crystal  space group  case  theory  remark  result
the reaction NiCl2* + SiH3* → NiCl* + SiH3Cl* on Ni/Si-terminated NiSi(010) (axes b < a < c)  -  -  rev-vdW-DF2  this method missed its lab check; a pose with a barely broken bond is lower  activation barrier from the separately adsorbed reactants 0.38 eV
a-InGaZnO (In:Ga:Zn = 1:3:6)  -  14 O atoms (those within 4 Å of the defect) at an O vacancy holding one H (charge -1; as H on metal; the missing O was bonded to 1 In, 1 Ga and 2 Zn; nearest metals Zn at 1.6 Å, Zn at 1.8 Å, Ga at 2.2 Å, In at 2.3 Å and Zn at 2.6 Å)  r²SCAN  not checked against measurements; a learned potential made the glass; it may ionize in a larger cell; metals trap two of the electrons, and in HSE06 such forms are almost never as stable as charge +1; without the cell's charged background, about 0.2 eV higher per unit of positive charge  mean initial-state O 1s binding-energy shift (relative to the same atoms without the defect) -0.19 eV
amorphous Ga-Zn-O with Ga:Zn = 2:1  -  O atom (neighbours Ga at 1.83 Å (which has 3 O), Ga at 1.98 Å (5 O), Ga at 2.07 Å (5 O); 2.87 Å from the defect) at an O vacancy (charge 0; the missing O was bonded to 2 Ga and 1 Zn; nearest metals Ga at 1.5 Å, Ga at 1.6 Å, Zn at 1.6 Å, Zn at 3.7 Å and Ga at 3.8 Å), 1 eV broadening applied, energy calibrant: measured ZnO peak  r2SCAN with half a core hole  not checked against measurements; a learned potential made the glass  peak cross-section of the O K-edge absorption (1st of 2 peaks) 0.85 Mb; peak cross-section of the O K-edge absorption (2nd of 2 peaks) 1.24 Mb
unpassivated silicon (100) in the p(2×2) tilted-dimer structure  -  surface Si atom (bonded to 3 Si, and to Cl of the adsorbate; 0.3 Å below the adsorbate-free surface's top heavy atom; one of 3 alike) beside reacted MoCl5 (split into Cl3Mo (on Si) and 2 × Cl (on Si)), coverage = 0.85/nm2  HSE06 ΔSCF on r2SCAN+rVV10 geometries  its lab check passed, but had no case like this; other products may be lower  core-level Si 2p3/2 binding energy (from the vacuum level of the adsorbate-free surface, calibrated to one measured line) 105.21 eV; core-level Si 2p3/2 binding-energy shift (relative to the substrate's own line) 0.92 eV
Si/Ti co-substituted Pca2₁ HfO2 (Si on 6.25% of cation sites, Ti on 6.25% of cation sites)  -  stress-free, single Hf28Si2Ti2O64 special quasirandom structure, collective polarization reversal through the Pbcm intermediate with oxygen crossing the cation planes  LDA  the same calculation in r2SCAN+rVV10 missed its lab check; the polar phase is strongly distorted; real films switch at far lower fields  intrinsic coercive field from the path's steepest slope (forward) 25.4 MV/cm; intrinsic coercive field from the path's steepest slope (backward) 22.6 MV/cm
α-cristobalite SiO2(101) with 4.9 single silanols per nm²  -  band of the O-H stretch of OH bonded to Hf (the higher in wavenumber of 2 such; one mode per cell) at the reacting site after the step Hf-O-H* + Ti(OMe)4 → Hf-O-Ti(OMe)3* + MeOH (earlier: HfCl4 binds at O-H and loses Cl as HCl, then H2O replaces the grafted group's Cl with OH, releasing HCl (three times)), 1.6 nm² cell  PBEsol  the product may have lower forms  mean length of the stretching bonds 0.967 Å
BN  F-43m, no. 216  point defect Pt_B  HSE06  -  emission width at 300 K (hole capture at charge -1) 0.59 eV
initially clean Nb(110) after adsorption of 13.0 O atoms per nm²  -  reaction 1/2 O2(g) → O(surface), 0.92 nm² surface cell  RPBE//r2SCAN+rVV10  r2SCAN+rVV10 missed its lab check  mean reaction energy (from zero up to this coverage) -4.00 eV; mean reaction energy (from 9.8 per nm² up to this coverage) -3.35 eV
MgCp2 adsorbed on bare Cu2O(111)  -  coverage 0.81 × 10¹⁴ cm⁻², molecular state  r2SCAN+rVV10  partly dissociated, with a bond stretched by over 18%; a bond of the surface opens  deformation energy of the surface 2.18 eV; deformation energy of the adsorbate 3.37 eV; interaction energy of the deformed adsorbate and surface -8.22 eV; nonlocal dispersion term of the adsorption energy -0.75 eV
surface step BH2OC(CF3)(CHC(CF3)(O))* → BHOC(CF3)(CHC(CF3)(O))* + H* on the Rh(100) surface  -  -  r2SCAN+rVV10//rev-vdW-DF2  the same calculation in rev-vdW-DF2 missed its lab check; a lower, chelated state may have been missed  activation barrier from the adsorbed reactant 0.00 eV
amorphous In-Ga-O with In:Ga = 2:1  -  In atom (bonded to 6 O; to 5 O without the defect; 3.72 Å from the defect) at an O vacancy with one H 4.4 Å away (charge +1; as H on metal; the missing O was bonded to 1 In and 2 Ga; the metals nearest to the vacant site are Ga at 2.1 Å, Ga at 2.5 Å, In at 2.7 Å, In at 3.1 Å and Ga at 3.2 Å)  LAK on r2SCAN geometries  such values missed their lab check, which had only other elements; a learned potential made the glass  quadrupole coupling C_Q of ¹¹⁵In -190 MHz
CH3CHCHC(CH3)O adspecies on the Al termination of NiAl(100)  -  -  optB88-vdW//rev-vdW-DF2  the same calculation in rev-vdW-DF2 missed its lab check  adsorption energy (negative if bound) -3.45 eV; formation energy (against CH4(g), H2O(g) and H2(g)) 1.86 eV
the reaction AlH3(N(CH3)3)* → AlH3* + N(CH3)3* on Al-terminated D023-ZrAl3(110)  -  -  harmonic transition-state theory on r2SCAN+rVV10//rev-vdW-DF2  the same calculation in rev-vdW-DF2 missed its lab check on barriers  log10 of the forward rate constant in s⁻¹ (200 °C) 4.6; log10 of the forward rate constant in s⁻¹ (300 °C) 6.1; log10 of the forward rate constant in s⁻¹ (400 °C) 7.1; log10 of the backward rate constant in s⁻¹ (300 °C, per site at unit coverages) 4.0; log10 of the reaction probability per collision from the gas (300 °C) 0.0
Co  P63/mmc  in uniaxial strain normal to (11-20), lateral lattice held  PBEsol  -  strain energy (at 1.2% tensile strain) 1.9 meV/atom; strain energy (at 3% tensile strain) 11.1 meV/atom; strain energy (at 6% tensile strain) 39.9 meV/atom; strain energy (at 9% tensile strain) 80.9 meV/atom
amorphous In-Ga oxide (In:Ga = 1:1)  -  Ga atom (neighbours O at 1.82, 1.83 and 1.84 Å; H at 1.64 Å; nearest metal In at 2.97 Å; 1.64 Å from the defect) at an O vacancy holding one H (charge -1; as H on metal; the missing O was bonded to 1 In and 3 Ga; nearest metals In at 1.5 Å, Ga at 1.7 Å, Ga at 2.1 Å, Ga at 2.7 Å and Ga at 3.0 Å)  r²SCAN  not checked against measurements; a learned potential made the glass; metals trap two of the electrons, and in HSE06 such forms are almost never as stable as charge +1; includes a lasting rearrangement of the glass; without the cell's charged background, about 0.2 eV higher per unit of positive charge; with the core hole its sign may differ  initial-state Ga 1s binding-energy shift (relative to its element's mean in the defect-free film) 0.08 eV; initial-state Ga 1s binding-energy shift (relative to the same atom without the defect) -0.04 eV
alpha-Al2O3  -  point defect Au_Al, net spin moment: 1 μB for charge +1, 2 μB for charge 0  r²SCAN  such energies were too low in their lab check  vertical emission energy if radiative (electron capture at charge +1) 3.97 eV; vertical photoionization energy (electron release from charge 0) 6.46 eV; vertical emission energy if radiative (hole capture at charge 0) 0.70 eV; vertical photoionization energy (hole release from charge +1) 3.19 eV
amorphous In-Zn oxide (In:Zn = 5:1)  -  In atom (with a share of the trapped electrons; neighbours O at 2.04, 2.12 and 2.29 Å; nearest metal In at 3.03 Å; 1.57 Å from the defect) at an O vacancy (charge 0; the missing O was bonded to 3 In; nearest metals In at 1.6 Å, In at 1.9 Å, In at 2.1 Å, In at 3.6 Å and In at 3.6 Å)  LAK ΔSCF on r2SCAN geometries  not checked against measurements; a learned potential made the glass  core-level In 3d binding-energy shift (relative to its element's mean in the defect-free film) 0.00 eV
half a monolayer of O in threefold-hollow sites on Mo(110), 2×1  -  gain peak (mostly the umbrella of CH3 bonded to Si) in the infrared difference spectrum (after less before, reacting groups only, field normal to the surface, 20 cm-1 line width) of the step SiMe3(NMe2) → SiMe3* + NMe2*, cell area 1.1 nm²  r2SCAN+rVV10  not checked against measurements; the product may have lower forms  infrared intensity gained (per cell, as that of one line of the same height) 13 km/mol
initially bare Al(111), then modified (added H: 3.6 per nm²)  -  recoil ejection of AlH from the surface, kick along the outward normal to the group AlH as a whole, which has 6 Al-Al bonds to the surface and whose Al lies 1.61 Å below the highest atom, 0.83 nm² cell at 0 K  r2SCAN molecular dynamics  not checked against measurements  outward kinetic energy left to the AlH once it has escaped (estimated after a recoil of 3.645 eV) 0.13 eV; outward kinetic energy left to the AlH once it has escaped (estimated after a recoil of 4.735 eV) 1.33 eV
O vacancy near the interface of Hf0.5Zr0.5O2/SiO2 on the Si(001) substrate  -  1.1 Å into the amorphous Hf0.5Zr0.5O2 from interface 2, the first interface of SiO2 with Hf0.5Zr0.5O2, at a site bonded to 1 Hf + 2 Zr  r²SCAN  one site in one model; shallow levels aren't counted; a lower structure may be missing  stable charge with the Fermi level at the VBM of Si 2 e; stable charge with the Fermi level at the CBM of Si 0.00 e
rhombohedral LaAlO3  -  point defect Fe_Al, most stable geometry for each charge state  DD-r2SCAN  rough, as the host's stress is far from linear; the supercell may bias an open shell's anisotropy; not checked against measurements  slope of the formation energy with tensile biaxial strain in the (001) plane (charge 0) -150 meV/%; slope of the formation energy with tensile strain under uniaxial stress along [100] (charge 0) -35 meV/%
amorphous In-Zn-O with In:Zn = 1:2  -  O atom (bonded to 2 In and 2 Zn; 2.85 Å from the defect) at an O vacancy (charge 0; the missing O was bonded to 3 In and 2 Zn; nearest metals Zn at 1.6 Å, In at 1.9 Å, In at 2.4 Å, Zn at 2.4 Å and In at 2.7 Å)  LAK on r2SCAN geometries  such values missed their lab check; a learned potential made the glass; includes a lasting rearrangement of the glass  quadrupole coupling C_Q of ¹⁷O 3.70 MHz
individual Mn atom on the (100) surface of Pd  -  -  PBEsol  -  distance to the nearest Pd atom (at the easiest hop's saddle) 2.36 Å; height above the clean surface's outermost atom (at the easiest hop's saddle) 1.81 Å; Bader charge (at the easiest hop's saddle) 0.68 e; magnitude of its Hirshfeld spin moment (at the easiest hop's saddle) 4.53 μB
Sr5Zr4O13 (Ruddlesden-Popper)  -  zero-stress Cmc2_1 structure, axes as in the ideal tetragonal RP cell, a ≤ b  PBEsol  the same calculation in r2SCAN+rVV10 missed its lab check; the cell is polar, so this may be a frozen ferroelectric's response  soft-mode frequency along a 138 cm-1; soft-mode frequency along b 138 cm-1; soft-mode frequency along c 125 cm-1; soft-mode share of the ionic permittivity along a 0.16; soft-mode share of the ionic permittivity along b 0.16; soft-mode share of the ionic permittivity along c 0.12
vacuum-separated ZrO2 (111) slab containing 5 cation planes and constructed from the cubic structure (space group Fm-3m)  -  under +3% in-plane biaxial strain, no adsorbates, symmetry fixed  PBEsol on r2SCAN+rVV10 geometries  not checked against measurements; keeps its phase only while its symmetry is held  surface energy (mean of both faces, relative to the equally strained crystal) 1.26 J/m²; energy relative to the bulk monoclinic (P21/c) phase without strain 575.7 meV per cation; magnitude of the difference between its faces' vacuum levels 0.00 eV
hydrogen interstitial (H_i) in amorphous In-Sn oxide with In:Sn = 5:1  -  155-atom supercell, sample 6  r²SCAN  a learned potential made the glass; not checked against measurements  mean energy over all O sites, relative to the most stable form found (charge +1) 0.90 eV; standard deviation of the energy over all O sites (charge +1) 0.39 eV
aqueous-phase Si–H bond breaking induced by F⁻ in the SiH(SiH3)2–H cluster representing Si  -  no additional explicit waters, 1 M etchant, associative pathway  r2SCAN-D4/SMD//B3LYP-D4  this method missed its lab check; with so few waters the separated reactants lie too high, so the etchant seems too reactive  Gibbs energy of the intermediate relative to the separated reactants (adduct, 25 °C) -31.9 kJ/mol; Gibbs energy of the product complex relative to the separated reactants (25 °C) 59.9 kJ/mol
reaction Pt(CH3)3Cp(g) + 23/2 O2(g) → Pt(s) + 8 CO2(g) + 7 H2O(g)  -  -  r2SCAN+rVV10//rev-vdW-DF2  this method missed its lab check, putting depositions too far uphill  electronic reaction energy -48.80 eV; reaction free energy with each gas at 1 bar (200 °C) -49.68 eV; reaction free energy with each gas at 1 bar (300 °C) -49.94 eV; reaction free energy with each gas at 1 bar (400 °C) -50.20 eV
interstitial O near the interface of amorphous HfO2 on amorphous InGa3Zn2O8  -  2.5 Å into the amorphous HfO2 from interface 1, bonded to 2 Hf + 1 O at charge +2, bonded to 3 Hf + 1 Zn at charge -2  HISS  one site in one model; includes a wider rearrangement of the stack; the defect moves or rebonds away from this site; the same calculation in HSE06 missed its lab check  transition level above valence band of amorphous InGa3Zn2O8 (0/-2) 2.97 eV
protonolysis reaction RhF6(g) + HCl(g) → RhClF5(g) + HF(g)  -  -  ωB97M-V//ωB97X-D3(BJ)  this method missed its lab check on activation energies; DFT didn't confirm the whole path  transition-state enthalpy at 298 K (relative to the separated reactants, quartet path, step 2 of 2) -43.2 kJ/mol
aqueous peroxyacetic-acid/HF oxidation of the Si-Ge bond in Si(GeH3)2(OH)-GeH3 (a SiGe cluster model)  -  3 more explicit waters, c(etchant) = 1 mol/L, etchant preassembled, oxidation in multiple steps  LC-ωPBE-D3(BJ)/SMD//B3LYP-D4  this method missed its lab check; the change with temperature is unreliable; ωB97M-V's barriers for Ge and SiGe are far above those from measured etch rates  log10 of the Eyring rate per bond in s⁻¹ (80 °C, 1 mol/L of preassociated etchant) -3.7
HCl + In(OH)2(NHInF2(H2O))(H2O) → In(OH)2(NH2)(H2O) + InF2Cl(H2O) in aqueous solution  -  non-ionized species at 1 mol·L⁻¹ in pure water, solvent not modeled explicitly  ωB97M-V/C-PCM//B3LYP-D4  checked against only a few measurements  Gibbs energy of reaction at 25 °C -65.3 kJ/mol